{"formula": "cotunnite-type SrCl2", "sg": "#62", "expt.": "SrCl2 (Fm-3m): formation enthalpy -2.86 eV/atom (298 K)", "xc": "r2SCAN+rVV10", "E_f [eV atom⁻¹]": -2.93}
{"formula": "tetragonal Rh2PtBe4", "sg": "#139", "xc": "r2SCAN+rVV10", "E_f [eV atom⁻¹]": -0.67}
{"formula": "hexagonal Dy3AgSiSe7", "sg": "#173", "xc": "r2SCAN+rVV10", "E_f [eV atom⁻¹]": -1.52}
{"formula": "orthorhombic MgHSCl", "sg": "#31", "xc": "r2SCAN", "E_f [eV atom⁻¹]": -1.30}
{"formula": "claudetite II (As2O3)", "sg": "P21/c", "expt.": "formation enthalpy -664 kJ/mol (monoclinic, 298.15 K)", "xc": "HSE06+D3", "E_f [eV atom⁻¹]": -1.19}
{"formula": "orthorhombic Cs4ZrTe3Se", "sg": "#62", "xc": "r2SCAN+rVV10", "E_f [eV atom⁻¹]": -1.37}
{"formula": "cubic Pt2ZrIn", "sg": "#225", "xc": "r2SCAN", "E_f [eV atom⁻¹]": -0.91}
{"formula": "monoclinic Ba5Hf5Ge2S19", "sg": "#4", "xc": "r2SCAN+rVV10", "E_f [eV atom⁻¹]": -1.80}
{"formula": "cubic Ba2HgBr6", "sg": "#225", "xc": "r2SCAN", "E_f [eV atom⁻¹]": -1.72}
{"formula": "SrWO4", "sg": "P6222", "expt.": "SrWO4 (tetragonal, I41/a): formation enthalpy -1639.7 kJ/mol (298 K)", "xc": "r2SCAN", "E_f [eV atom⁻¹]": -2.78}
{"formula": "CsCl-type RhSi", "expt.": "RhSi (P213): formation enthalpy -122.17 kJ/mol", "xc": "r2SCAN", "E_f [eV atom⁻¹]": -0.51}
{"formula": "rhombohedral CaSiH", "sg": "#166", "xc": "r2SCAN+rVV10", "E_f [eV atom⁻¹]": -0.54}
{"formula": "rhombohedral K2Cd(SeO3)2", "sg": "#166", "xc": "r2SCAN", "E_f [eV atom⁻¹]": -1.41}
{"formula": "cubic IrP2", "sg": "#205", "xc": "r2SCAN", "E_f [eV atom⁻¹]": -0.61}
{"formula": "orthorhombic Zn2Sn2SbP3", "sg": "#25", "xc": "r2SCAN+rVV10", "E_f [eV atom⁻¹]": -0.18}
{"formula": "Zr2NI2", "sg": "P-3m1", "xc": "r2SCAN+rVV10", "E_f [eV atom⁻¹]": -1.30}
{"formula": "trigonal BiCuTe2", "sg": "#156", "expt.": "BiCuTe2 (phase not stated): formation enthalpy -61.3 kJ/mol (298 K, EMF)", "xc": "PBE", "E_f [eV atom⁻¹]": -0.13}
{"formula": "monoclinic Pb2SnF6", "sg": "#13", "xc": "r2SCAN", "E_f [eV atom⁻¹]": -2.52}
{"formula": "Sc2NiPd", "sg": "Fm-3m", "xc": "r2SCAN", "E_f [eV atom⁻¹]": -0.67}
{"formula": "trigonal Pt7Sn3Se12", "sg": "#156", "xc": "HSE06", "E_f [eV atom⁻¹]": -0.53}
{"formula": "orthorhombic Ga2Al2SbAs3", "sg": "#42", "xc": "r2SCAN+rVV10", "E_f [eV atom⁻¹]": -0.42}
{"formula": "hexagonal Tl2Sb", "sg": "#189", "xc": "r2SCAN", "E_f [eV atom⁻¹]": -0.01}
{"formula": "hexagonal Sc2AlN", "sg": "#194", "xc": "r2SCAN", "E_f [eV atom⁻¹]": -1.24}
{"formula": "cubic Lu2PtHg", "sg": "#225", "xc": "r2SCAN", "E_f [eV atom⁻¹]": -0.90}